DFT results

At the r²SCAN level, In4GeS3 (I4/mmm) (remark: doubtful) shows a D(E) averaged from about 0.4 eV below to about 0.4 eV above E_F of 0.242 states/eV per atom.

According to PBEsol, Sr4CrMoO8 (Cmmm) has a D(E) averaged from about 0.4 eV below to about 0.4 eV above E_F of 0.280 states/eV per atom, a spin polarisation near the Fermi level of -66.39 % and a maximum site-projected spin moment of 2.051 μB.